First-principles data

Q: What does DFT (PBEsol) give for the band of the skeletal bend at N bonded to two C and Hf (mixed with the skeletal bend at Hf bonded to three N and O; 2 modes per cell) at the reacting site after the step O-H* + Hf(NEtMe)4 → O-Hf(NEtMe)3* + HNEtMe on (OH + H)/Si(100)-(2×1) with one pair on every dimer and all pairs oriented alike along the row (1.2 nm² cell) (remark: the product may have lower forms)?
A: The intensity-weighted centroid of the harmonic frequencies is 415 cm^-1.